Simulation summary

crystal	method	work of adhesion W$_{adh}$ for rigid separation [J m⁻²]	interlayer distance [Å]	WF of the contact [eV]	sheet-induced vacuum level shift [eV]
monolayer h-BN on CoSi2(110)	r2SCAN+rVV10	0.325	3.509	5.063	-0.543